KTlS3 (space group Cmc2_1, #36), under +2.25% shear between [001] and [010] | r²SCAN | theoretical smallest direct gap 1.210 eV
Ruddlesden-Popper Ba2SnO4, +1.6% equibiaxial strain in (001), other strain components zero | DD-RSH-CAM | theoretical smallest direct gap 5.821 eV
rhombohedral WS2, +2.4% equibiaxial strain in (0001), other strain components zero | HSE06+D3(BJ) | theoretical smallest direct gap 2.001 eV [experimental value: unstrained WS2 (3R, R3m): smallest direct gap 2.06 eV (77 K, A exciton transition energy, exciton binding not added)]
ScAlN2 (space group I4_1/amd, #141), -1.5% (110) biaxial strain | HSE | theoretical smallest direct gap 2.022 eV | energy relative to the unstrained cell 8.511 meV/atom | mean in-plane stress, positive in tension -9.137 GPa
Na3Li3TePo2 (space group Imm2, #44), +2.25% [001] uniaxial strain | HISS+SOC | theoretical smallest direct gap 2.067 eV
Na2PbI4 (space group Cmmm, #65), +2.4% equibiaxial strain in (001), other strain components zero | DD-RSH-CAM | theoretical smallest direct gap 4.728 eV
GaAl2BAs4 (space group R3m, #160), keeping the GaAl2BP4 lattice | optB86b-vdW | theoretical smallest direct gap 0.575 eV
LuNbO4 (space group C2/c), on the lattice of BiNbO4 | HSE | theoretical smallest direct gap 5.145 eV